Calculated properties

compound  space group  system  functional  remark  result  measured
ordered TaWSe2.5Te1.5  P3m1, #156  -  DFT-PBEsol  doubtful: the average over energy may be far from the value at the Fermi level itself, and can even change the other way  density of states within about 0.4 eV of the Fermi level 0.430 states/eV per atom  -
VO2  Pmc2_1, #26  -  DFT (LDA)  not the ground state  density of states within about 0.4 eV of the Fermi level 0.886 states/eV per atom; largest spin moment on one atom 0.754 μB  -
Nb2MoRu9  P4/mmm  at 6 GPa  DFT-PBEsol  -  density of states within about 0.4 eV of the Fermi level 1.012 states/eV per atom  -
Co2OS  P-4m2, #115  FM state  DFT-PBE  -  density of states within about 0.4 eV of the Fermi level 1.057 states/eV per atom; spin polarisation near the Fermi level -60.99 %; largest spin moment on one atom 0.898 μB  -
GaSb  Pa-3, #205  under an applied pressure of 2 GPa  DFT-PBEsol  -  density of states within about 0.4 eV of the Fermi level 0.204 states/eV per atom; enthalpy relative to the R-3m structure -164.1 meV/atom  -
La2Ni7  R-3m, #166  +2% equibiaxial strain in (0001)  WC  -  density of states within about 0.4 eV of the Fermi level 0.945 states/eV per atom  -
Ti2W2AlC3  P3m1, #156  -  WC  -  density of states within about 0.4 eV of the Fermi level 0.292 states/eV per atom  -
BaZrIr6Si4  P6/mmm, #191  -  DFT-PBEsol  -  density of states within about 0.4 eV of the Fermi level 0.408 states/eV per atom  -
Fe2AlO4  Imma, #74  in the unit cell of V2AlO4  DFT-PBEsol  -  density of states within about 0.4 eV of the Fermi level 0.662 states/eV per atom; spin polarisation near the Fermi level -93.34 %; largest spin moment on one atom 3.591 μB  -
cementite-type Cr3C  -  -  DFT-r2SCAN  -  density of states within about 0.4 eV of the Fermi level 0.770 states/eV per atom  -
HfZr2Ti3N6  Cm, #8  -  WC  -  density of states within about 0.4 eV of the Fermi level 0.372 states/eV per atom  -
MgMn2S4  Fd-3m, #227  -  LDA (VWN)  -  density of states within about 0.4 eV of the Fermi level 0.675 states/eV per atom; spin polarisation near the Fermi level -84.47 %; largest spin moment on one atom 1.948 μB  -
RhCo  P-6m2, #187  -  DFT-r2SCAN  -  density of states within about 0.4 eV of the Fermi level 1.006 states/eV per atom; spin polarisation near the Fermi level -30.60 %; largest spin moment on one atom 2.006 μB  -
Hf3Nb3Al2C4  P-3m1, #164  uniaxial [0001] strain of +0.75%  DFT-PBE  -  density of states within about 0.4 eV of the Fermi level 0.316 states/eV per atom; energy relative to the unstrained cell 0.562 meV/atom; uniaxial stress, positive in tension 2.025 GPa  -
IrNi2GeSi2  Pm  -  DFT-PBEsol  -  density of states within about 0.4 eV of the Fermi level 0.208 states/eV per atom  -
Hf3NbSi8  C222, #21  -  DFT-PBEsol  -  density of states within about 0.4 eV of the Fermi level 0.247 states/eV per atom  -
Au3AgSn4  Pmma  on the lattice of Au3CuSn4  DFT-PBEsol  -  density of states within about 0.4 eV of the Fermi level 0.354 states/eV per atom  -
Si6C5Ge  P3m1  at 4.5 GPa  DFT-PBE  -  density of states within about 0.4 eV of the Fermi level 0.138 states/eV per atom  -
TaNb6N7  R-3  -  r2SCAN+SOC  -  density of states within about 0.4 eV of the Fermi level 0.399 states/eV per atom  -
Sb4Al2N3As3  P3m1, #156  -  BLYP  -  density of states within about 0.4 eV of the Fermi level 0.378 states/eV per atom  -
Ti3Fe6Sn2C  P-3m1, #164  -  DFT (LDA)  -  density of states within about 0.4 eV of the Fermi level 0.622 states/eV per atom  -
NbW3S7Se  Cm, #8  uniaxial [100] strain of -1%  PBE+D3(BJ)  -  density of states within about 0.4 eV of the Fermi level 0.234 states/eV per atom; energy relative to the unstrained cell 0.517 meV/atom; uniaxial stress, positive in tension -0.738 GPa  -
TlSbS3  Pnma, #62  -  DFT-PBEsol  -  density of states within about 0.4 eV of the Fermi level 0.315 states/eV per atom  -
MnTe  R-3m, #166  -  DFT (LDA)  -  density of states within about 0.4 eV of the Fermi level 0.407 states/eV per atom; largest spin moment on one atom 3.802 μB  MnTe (NiAs type, P63/mmc): ordered moment 5 μB (for Mn)
TaNb4VN6  P-6, #174  +2% axial strain along [1-100] at fixed cross-section  DFT-r2SCAN  -  density of states within about 0.4 eV of the Fermi level 0.197 states/eV per atom; energy relative to the unstrained cell 6.553 meV/atom; uniaxial stress, positive in tension 9.751 GPa  -
CrC  I4/mmm, #139  in the unit cell of CrN  TPSS  -  density of states within about 0.4 eV of the Fermi level 0.936 states/eV per atom; largest spin moment on one atom 1.135 μB  -
ordered V5Ge1.5Si1.5  P-62m, #189  -  DFT-PBEsol  -  density of states within about 0.4 eV of the Fermi level 0.849 states/eV per atom  -
PtS2  Pa-3, #205  -  PBE+D3(BJ)  -  density of states within about 0.4 eV of the Fermi level 0.643 states/eV per atom; shear modulus (Hill average) 47.73 GPa; Young's modulus (Hill average) 129.3 GPa; energy relative to the octahedral (1T) structure 219.9 meV/atom  -
BiSbTe4  Pmn2_1, #31  -  DFT (LDA)  -  density of states within about 0.4 eV of the Fermi level 0.693 states/eV per atom  -
Sb10Te3  R-3m, #166  -1.5% equibiaxial strain in (0001)  DFT-PBE  -  density of states within about 0.4 eV of the Fermi level 0.208 states/eV per atom  -
RhIr3O8  Cmmm, #65  +1% equibiaxial strain in (001)  vdW-DF  -  density of states within about 0.4 eV of the Fermi level 0.537 states/eV per atom; energy relative to the unstrained cell 2.761 meV/atom; mean in-plane stress, positive in tension 3.809 GPa  -
Lu2CoIn3  P6_3/mmc, #194  spins antiparallel between neighbouring (0001) planes  DFT-PBEsol  -  density of states within about 0.4 eV of the Fermi level 0.686 states/eV per atom; largest spin moment on one atom 0.000 μB; energy relative to the ferromagnetic start 0.66 meV per Co atom  -